La3PdGa3Ge2 (P-62m) was studied in r2SCAN meta-GGA, where its volume equals 22.8 Å³ per atom. Within r2SCAN meta-GGA, CaCuZn₂ (R3m, rhombohedral) is found to have a volume of 19.7 Å³ per atom. Y₂Zn₃ (Immm, orthorhombic) was studied in r2SCAN meta-GGA, where its volume equals 21.1 Å³ per atom. CaMgHgF6 (P42nm) was studied in r2SCAN meta-GGA, where its volume equals 14.3 Å³ per atom.